{"compound": "the gas-phase dissociative ionization e⁻ + GaH(OMe) → GaH + OCH3⁺ (rearranged) + 2 e⁻", "method": "PBE0-D3(BJ)//ωB97X-D3(BJ)", "remark": "not checked against measurements", "thermochemical threshold energy at 0 K [eV]": 9.62}
{"compound": "H⁻ production by DEA to gas-phase RhH(CO)4 with Rh(CO)4 as the neutral fragment", "method": "r2SCAN-D4//ωB97X-D3(BJ)", "remark": "not checked against measurements", "thermochemical threshold energy at 0 K [eV]": 2.10}
{"compound": "reaction SiCl2(OH)(g) + e⁻ → SiCl(OH)⁺(g) + Cl⁻(g) + e⁻", "method": "B2GP-PLYP-D3(BJ)//ωB97X-D3(BJ)", "remark": "not checked against measurements", "thermochemical threshold energy at 0 K [eV]": 8.50}
{"compound": "the gas-phase dissociative ionization e⁻ + Co(MeCp)H → CoH⁺ + MeCp + 2 e⁻", "method": "PBE0-D3(BJ)//ωB97X-D3(BJ)", "remark": "not checked against measurements", "thermochemical threshold energy at 0 K [eV]": 11.13}